DFT results

Calculations on Ga2InF9 in P321 with r2SCAN yield an elastic constant C11 of 56.8 GPa, an elastic constant C12 of -18.2 GPa, an elastic constant C13 of 31.3 GPa, an elastic constant C33 of 153 GPa, an elastic constant C44 of 55.9 GPa and an elastic constant C14 of -24.3 GPa.

With r²SCAN+rVV10 and r²SCAN, we obtain for sphalerite ZnTe an elastic constant C11 of 73.8 GPa, an elastic constant C12 of 41.6 GPa and an elastic constant C44 of 34.0 GPa. As measured, it has a C11 of 71.3 GPa (cubic), a C12 of 40.7 GPa (300 K) and a C44 of 31.2 GPa (300 K).

Calculations on Y2In2SeS3 in P3m1 with r²SCAN+rVV10 and r²SCAN yield an elastic constant C11 of 80.5 GPa, an elastic constant C12 of 27.7 GPa, an elastic constant C13 of 26.8 GPa, an elastic constant C33 of 87.7 GPa, an elastic constant C44 of 22.5 GPa and an elastic constant C14 of -0.8 GPa.

Calculations on BeSO4 in I-4 with r2SCAN yield an elastic constant C11 of 88.6 GPa, an elastic constant C12 of -22.0 GPa, an elastic constant C13 of 29.6 GPa, an elastic constant C33 of 103 GPa, an elastic constant C44 of 38.9 GPa and an elastic constant C66 of 34.9 GPa.

Calculations on TeSe5 in C2 with r²SCAN+rVV10 and r²SCAN yield an elastic constant C11 of 22.9 GPa, an elastic constant C12 of 9.4 GPa, an elastic constant C13 of 22.8 GPa, an elastic constant C22 of 25.2 GPa, an elastic constant C23 of 21.5 GPa and an elastic constant C33 of 84.4 GPa.

Calculations on ZnMnGa4Se8 in P-4 with r²SCAN+rVV10 and HSE06 yield an elastic constant C16 of 1.2 GPa.

Calculations on B2CS in I-42d with r2SCAN yield an elastic constant C11 of 474 GPa, an elastic constant C12 of 72.7 GPa, an elastic constant C13 of 98.8 GPa, an elastic constant C33 of 494 GPa, an elastic constant C44 of 251 GPa and an elastic constant C66 of 237 GPa.

With r2SCAN, we obtain for LiZnPS4 in I-4 an elastic constant C11 of 53.0 GPa, an elastic constant C12 of 16.2 GPa, an elastic constant C13 of 29.8 GPa, an elastic constant C33 of 48.0 GPa, an elastic constant C44 of 24.9 GPa and an elastic constant C66 of 16.5 GPa.

Calculations on Cu2SiSe3 in Cc with r2SCAN yield an elastic constant C46 of -10.1 GPa.

Calculations on GaAgTeS in Cc with r²SCAN+rVV10 and r²SCAN yield an elastic constant C46 of -2.4 GPa.

With r2SCAN, we obtain for Ag3PO4 in Pmn2_1 an elastic constant C11 of 125 GPa, an elastic constant C12 of 60.6 GPa, an elastic constant C13 of 63.8 GPa, an elastic constant C22 of 107 GPa, an elastic constant C23 of 55.4 GPa and an elastic constant C33 of 85.9 GPa.

With r²SCAN and HSE06, we obtain for AlNiLa3S7 in P6_3 an elastic constant C11 of 108 GPa, an elastic constant C12 of 35.2 GPa, an elastic constant C13 of 48.9 GPa, an elastic constant C33 of 62.1 GPa and an elastic constant C44 of 35.7 GPa.